compound	symmetry	system	theory	remark	quadrupole coupling eQVzz/h of ⁶⁹Ga [MHz]	net spin on the atom (in its Voronoi cell) [electrons]
beta-Ga2O3	C2/m	Fe on Ga's site next to Ge on Ga's site, charge 0, spin 2, on the Ga site with 4 O at a mean 1.84 Å and the Ga site with 6 O at a mean 2.00 Å, about C1 symmetry, nucleus: Ga with 4 O at 1.81 to 1.86 Å, 3.36 Å from the atom with the most spin	r2SCAN on HSE06 geometries	-	17.8	0.006
GaN	-	Mn-N pair (Mn_{Ga}–Nᵢ), charge 0, spin 5/2, about C1 symmetry, nucleus: Ga with 4 N at 1.91 to 1.96 Å, 3.38 Å from the atom with the most spin	r2SCAN on HSE06 geometries	a state with opposed spins is lower; not HSE06's ground state	32.2	0.039